| compound | symmetry | case | method | remark | result |
|---|---|---|---|---|---|
| hydrolysis of the Si–N bond in the SiCN cluster model Si(OH)3-NHCH3 by H2O in aqueous solution | - | 3 further explicit waters, in pure water, associative path | ωB97M-V/C-PCM//B3LYP-D4 | this method missed its lab check; the change with temperature is unreliable; ωB97M-V's Si-N barriers are far below those from measured etch rates | log₁₀(k_TST/s⁻¹) per bond (pure H₂O, 80 °C) 3.6; log₁₀(k_TST/s⁻¹) per bond (pure H₂O, 160 °C) 3.5 |
| gaseous SnH2Me⁺ | - | singlet, cation of: dihydrido(methyl)tin | ωB97X-D3(BJ) | - | Sn partial atomic charge (Hirshfeld) 0.92 e; Hirshfeld charge per terminal H on the central Sn atom -0.01 e; Hirshfeld partial charge on the methyl (Me) ligand 0.09 e |
| gaseous TiOF | - | name: fluorooxotitanium | ωB97M-V//ωB97X-D3(BJ) | not checked against measurements; unsure, as CCSD(T) disagrees | IP_vert 8.67 eV |
| Si(100)-(2×1), with one H on each dimer atom | - | band of the wag of CH2 bonded to C and Si (mixed with the rock of CH3 bonded to C; one mode per cell) at the reacting site after the step Si-H* + Si(nPr)(OMe)3 → Si-Si(nPr)(OMe)2* + MeOH, 1.2 nm² cell | GGA-PBEsol | the product may have lower forms | harmonic vibrational frequency 1158 cm-1 |
| dissociation of adsorbed AlH2Cl into adsorbed AlHCl and H on the Al/Rh-terminated RhAl(110) surface | - | - | rev-vdW-DF2 | this method missed its lab check; an earlier saddle may be higher | transition-state energy relative to the adsorbed reactant 0.01 eV; apparent activation energy relative to the gas-phase reactant -3.12 eV |
| amorphous hydrogenated silicon-rich nitride (SiN:H) with 13 atomic percent hydrogen (simulation cell Si52N56H16) | - | reaction Si-N + H2O → Si-OH + H-N of one molecule with one Si-N bond, at one 1.73 Å bond picked as typical, with the attacked Si bonded to 1 H, 2 N and 1 Si, and the leaving N to 3 Si at angles of 108° and 127° to the bond | r²SCAN+rVV10 | not checked against measurements; the glass is a bond-switching model; other bonds change too | insertion energy of the intact molecule from the gas phase to a site beside the bond in the empty glass -0.63 eV |
| tetragonal ZrO2:Ce (P42/nmc, Ce at 3.12% of cations) | - | stress-free, one quasi-random Zr31CeO64 cell | r²SCAN+rVV10 | - | minimum pseudocubic lattice parameter 5.093 Å; intermediate pseudo-cubic cell parameter 5.093 Å; largest of the three pseudocubic cell lengths 5.209 Å |
| the reaction MoO(OH)Br2* + H* → MoOBr2* + H2O* on Si-terminated tetragonal MoSi2(112) | - | - | optB88-vdW//rev-vdW-DF2 | this method puts whole depositions too far uphill; the surface itself rearranges | reaction energy relative to isolated adsorbed species, without coadsorbate interactions 0.86 eV |
| clean Mo(110) | - | ordered monolayer of the phosphonic acid C11H25O4P (R-PO(OH)2 → RPO3H* + ½ H2, R = 11-hydroxyundecyl), 3.58 molecules per nm², 1 per cell | r²SCAN+rVV10 on rev-vdW-DF2 geometries | this kind of calculation missed its lab check; such changes were mostly too negative | work-function modification Δϕ due to the coating -2.60 eV |
| reaction WF5(SH)(g) + e⁻ → WF4(SH)(g) + F⁻(g) | - | - | B2GP-PLYP-D3(BJ)//ωB97X-D3(BJ) | not checked against measurements | Eth (thermochemical, 0 K) 0.86 eV |
| 4H-silicon carbide | #186 | hydrogen–magnesium defect pair (H_i–Mg_Si), 4H polytype, charge -1, on the Si site with 4 C at 1.88 to 1.89 Å, atom: C with 3 Si at 1.80 to 1.83 Å and 1 Mg at 2.00 Å, 2.0 Å from the defect | r²SCAN ΔSCF | such values missed their lab check | C 1s binding energy shift with respect to the corresponding site in the pristine bulk -1.59 eV; C 1s binding energy minus its site-averaged value in the defect-free lattice -1.61 eV; C 1s BE shift due to initial-state effects, relative to the same lattice site in the pristine bulk -1.60 eV; core-hole screening component of the carbon 1s XPS chemical shift vs. the same crystallographic site in the defect-free crystal 0.01 eV |
| polar orthorhombic (Pca21) Hf0.5Zr0.5O2 with Be on 6.25% of the cation sites and compensating vacancies on 3.12% of the O sites | - | stress-free, one quasi-random Hf15Zr15Be2O62 cell, uniform polarization reversal through the tetragonal structure | r²SCAN+rVV10 | not checked against measurements; the tetragonal structure is distorted; the reversed state isn't stable | kinetic barrier to reach the tetragonal polymorph 21.7 meV per formula unit |
| amorphous In-Zn oxide (In:Zn = 1:1) | - | O atom (of a hydroxyl; neighbours In at 2.15 Å (which has 6 O), In at 2.16 Å (5 O), In at 2.64 Å (6 O); H at 0.970 Å; 0.97 Å from the defect) at interstitial H (charge +1; as a hydroxyl; nearest metals In at 2.5 Å, In at 2.6 Å, In at 2.9 Å, In at 3.2 Å and Zn at 3.2 Å) | LAK ΔSCF on r²SCAN geometries | a learned potential made the glass; includes a lasting rearrangement of the glass; without the cell's charged background, about 0.2 eV higher per unit of positive charge | ΔBE(O 1s) relative to the O mean in the defect-free film 2.34 eV |
| amorphous SiOCN with 11% H (modelled as Si40O40N18C10H14) | - | reaction Si-O + HF → Si-F + H-O of one molecule with one Si-O bond, at one 1.63 Å bond picked for a low transition state, with the attacked Si bonded to 4 O, and the leaving O to 2 Si at an angle of 144° to the bond, at the transition state | r²SCAN+rVV10 | the glass is a bond-switching model | imaginary-mode wavenumber with the rest of the host held rigid 434 cm-1; internuclear distance r between the attacked silicon and the leaving oxygen 1.79 Å; distance between the attacked Si and the F of the molecule 2.01 Å; interatomic distance between the reacting molecule's F and the migrating H 1.15 Å; internuclear distance r from the migrating H to the leaving-group O 1.22 Å |
| P42/nmc-phase Hf0.5Zr0.5O2 whose cation sites are 12.5% Cr and whose O sites are 3.12% vacant, the vacancies compensating the dopant | - | stress-free, one quasi-random Hf14Zr14Cr4O62 cell | GGA-PBEsol | not checked against measurements; the tetragonal cell is distorted, and is tetragonal only on average | minimum pseudocubic lattice parameter 5.029 Å; intermediate pseudo-cubic cell parameter 5.058 Å; largest of the three pseudocubic cell lengths 5.122 Å |
| a-InGaZnO4 with interstitial O | - | at a site where it rests at charge 0 as a peroxide ion, with O bonded to Ga at 1.91 Å, In at 2.13 Å, and O bonded to In at 2.19 Å, In at 2.33 Å | HSE06 hybrid DFT | a learned potential made the glass; not checked against measurements, and a related check on crystals missed; a single hole may be bound too weakly; one site in one model; includes a lasting rearrangement of the glass | (-/2-) double acceptor level below the conduction band 1.32 eV; (-/2-) double acceptor level above the valence band 1.25 eV |
| L12 SnPd3 | - | - | PBEsol + Boltzmann transport with electron-phonon scattering | the same calculation in r2SCAN missed its lab check | phonon contribution to the electrical resistivity at 295 K 32.5 μΩ cm; λ_mfp at 295 K, from ρλ/ρe-ph 17.1 nm |
| formation of TaBr4* and HBr* from TaBr5* and H* on the nitrogen-terminated (10-11) facet of ε-TaN | - | - | harmonic transition-state theory on optB88-vdW//rev-vdW-DF2 | the same calculation in rev-vdW-DF2 missed its lab check on barriers; only an estimate, as no saddle converged; a reactant or product has no intact minimum | log10 of the reverse rate constant in s⁻¹ at 300 °C, per site at unit coverages -1.0 |
| HCl_ads + O_ads -> OH_ads + Cl_ads on CoAl(110) (mixed Al/Co-terminated) | - | - | harmonic transition-state theory on rev-vdW-DF2 | this method missed its lab check on barriers | log10 k_fwd (s⁻¹ per site, unit coverages) at 200 °C 11.9; log10 k_fwd (s⁻¹ per site, unit coverages) at 300 °C 11.9; log10 k_fwd (s⁻¹ per site, unit coverages) at 400 °C 11.9; log10 of the reverse rate constant in s⁻¹ at 300 °C, per site at unit coverages 2.3 |
| bare Ir(111) | - | surface Ir atom (bonded to 9 Ir, and to Cl of the adsorbate; level with the adsorbate-free surface's top heavy atom; one of 4 alike) beside reacted SiCl4 (split into Cl3Si (on Ir) and Cl (on Ir)), coverage 0.98 per nm² | RPBE ΔSCF on r²SCAN+rVV10 geometries | its lab check passed, but had no case like this; other products may be lower | Ir 4f7/2 core-level binding energy (CLBE, Fermi-level reference, aligned to one measured peak) 60.45 eV; EB(Ir 4f7/2) − EB(substrate Ir 4f7/2) -0.36 eV |
| SiBr2* dissociation into SiBr* and Br* on Si-terminated C54 TiSi2(111) with 17.6 Si adatoms per nm² | - | 1.36 nm² cell | r²SCAN+rVV10//rev-vdW-DF2 | the same calculation in rev-vdW-DF2 missed its lab check on clean surfaces' barriers; the layer has a lower arrangement that the search missed; the barrier may be far too high, as the path may not begin at the reactant's lowest pose; the surface itself rearranges; the layer rearranges into a lower form than its reference; the search may have missed a lower arrangement of the layer; the clean surface's value is doubtful | transition-state destabilization relative to the clean surface, both energies referenced to the gas (positive = less stable) -0.99 eV |
| isolated system of one neutral sodium atom and one neutral scandium atom | - | lowest electronic state found | scalar-relativistic r²SCAN | - | splitting between the two lowest-energy electron configurations found (R = 2.6 Å) 0.10 eV; splitting between the two lowest-energy electron configurations found (R = 2.8 Å) 0.03 eV |
| wurtzite Ga0.75Sc0.25N with Al on 16.7% of the cation sites | - | stress-free, one quasi-random Ga28Sc12Al8N48 cell | GGA-PBEsol | the same calculation in r2SCAN+rVV10 missed its lab check | in-plane optical dielectric constant (perpendicular to c) 5.92; ε∞ (E ∥ c) 6.12 |
| the gas-phase reaction InMe2(OSiH3) → InMe(OSiH3) + Me | - | - | CCSD(T)//PBE0-D3(BJ) | not checked against measurements | bond dissociation enthalpy, ΔH_298 260.6 kJ mol⁻¹ |